Calculated properties

r2SCAN+rVV10 run on wurtzite Al0.67Sc0.33N co-doped with Zn on 8.33% of cation sites and O on 8.33% of anion sites, zero stress, single Al28Sc16Zn4N44O4 SQS, homogeneous polarization switching via the nonpolar h-BN-like phase (remark: not checked against measurements) finished: switching barrier = 89.7 meV per formula unit, energy of the reversed state relative to the start, with the dopants left in place = 16.5 meV per formula unit
PBEsol run on (Li, Al)-codoped w-ZnO with Li on 4.17% and Al on 4.17% of cation sites, zero stress, single Zn44Li2Al2O48 SQS, homogeneous polarization switching via the nonpolar h-BN-like phase (remark: not checked against measurements) finished: switching barrier = 107.7 meV per formula unit, energy of the reversed state relative to the start, with the dopants left in place = -0.8 meV per formula unit, spontaneous polarization (half the charge switched along c) = 86.0 μC/cm²
PBEsol run on wurtzite GaN with Sr on 25% of the cation sites and Zr on 25% of the cation sites, stress-free, one quasi-random Ga24Sr12Zr12N48 cell, lowest unconstrained path found for polarization reversal in 48 formula units (remark: not checked against measurements) finished: switching barrier = 24.6 meV per formula unit
HSE06 on r2SCAN+rVV10 geometries run on ZrO2 (Pca2₁) doped with Ti at 12.5% of the cation sublattice, Zr28Ti4O64 SQS (one configuration), (001) film strained biaxially by -2%, collective polarization reversal, anions crossing the cation planes, Pbcm-mediated (remark: not checked against measurements) finished: switching barrier = 109.4 meV per formula unit
r²SCAN run on nitrogen-doped polar orthorhombic ZrO2 (space group Pca2_1), N on 3.12% of anion sites, compensating V_O on 1.56% of O sites, (001) film, biaxial strain of +2%, Zr32O61N2 cell, homogeneous reversal via Pbcm in which oxygen passes through the cation planes (remark: not checked against measurements) finished: switching barrier = 169.9 meV per formula unit, energy of the reversed state relative to the start, with the dopants left in place = 16.6 meV per formula unit, spontaneous polarization (half the charge switched along c) = 71.2 μC/cm²
PBEsol run on wurtzite ZnO with Be on 8.33% of the cation sites, (0001) film at +2% biaxial strain, one quasi-random Zn44Be4O48 cell, lowest unconstrained path found for polarization reversal in 48 formula units (remark: not checked against measurements) finished: switching barrier = 49.0 meV per formula unit
PBEsol run on polar orthorhombic (Pca21) HfO2 with Y on 6.25% of the cation sites and compensating vacancies on 1.56% of the O sites, Hf30Y2O63 SQS (one configuration), (111) film strained biaxially by +2%, collective polarization reversal, anions crossing the cation planes, Pbcm-mediated (remark: not checked against measurements) finished: switching barrier = 174.3 meV per formula unit, energy of the reversed state relative to the start, with the dopants left in place = -2.9 meV per formula unit, spontaneous polarization (half the charge switched along c) = 70.2 μC/cm²
PBEsol run on polar orthorhombic (Pca21) HfO2 with Ti on 12.5% of the cation sites, (111) film at +2% biaxial strain, one quasi-random Hf28Ti4O64 cell, uniform polarization reversal with the polar and spacer layers swapping roles (remark: not checked against measurements) finished: switching barrier = 29.8 meV per formula unit, energy of the reversed state relative to the start, with the dopants left in place = -2.1 meV per formula unit, spontaneous polarization (half the charge switched along c) = 42.5 μC/cm²
r²SCAN run on cation-codoped polar orthorhombic Hf0.5Zr0.5O2 containing Sc (3.12% of cation sites) and P (3.12% of cation sites), no applied stress, one quasirandom Hf15Zr15ScPO64 supercell, single-domain homogeneous reversal by way of the T phase (P4_2/nmc) (remark: not checked against measurements; the tetragonal structure is distorted) finished: switching barrier = 51.7 meV per formula unit, energy of the reversed state relative to the start, with the dopants left in place = -2.1 meV per formula unit, spontaneous polarization (half the charge switched along c) = 45.7 μC/cm²
r²SCAN run on cation-codoped polar orthorhombic ZrO2 containing Ga (3.12% of cation sites) and V (3.12% of cation sites), no applied stress, one quasirandom Zr30GaVO64 supercell, single-domain homogeneous reversal by way of the T phase (P4_2/nmc) (remark: not checked against measurements) finished: switching barrier = 17.0 meV per formula unit, energy of the reversed state relative to the start, with the dopants left in place = 2.7 meV per formula unit, spontaneous polarization (half the charge switched along c) = 43.2 μC/cm²
LDA run on polar orthorhombic (Pca21) ZrO2 with uncompensated vacancies on 3.12% of the O sites, (111) film at 0% biaxial strain, Zr32O62 cell, lowest unconstrained path found for polarization reversal in 32 formula units (remark: not checked against measurements; a path that begins at a vacancy wasn't tried) finished: switching barrier = 41.6 meV per formula unit
HSE06 on r2SCAN+rVV10 geometries run on polar orthorhombic (Pca21) ZrO2 with Zn on 6.25% of the cation sites and W on 6.25% of the cation sites, stress-free, one quasi-random Zr28Zn2W2O64 cell, uniform polarization reversal through the tetragonal structure (remark: not checked against measurements) finished: switching barrier = 22.2 meV per formula unit